Q: What does HSE06 + spin-orbit coupling give for Ag1 Nb1 O6 Te1 (P-31c)?
A: The Seebeck coefficient at zero doping and T = 900 K is -761 uV/K.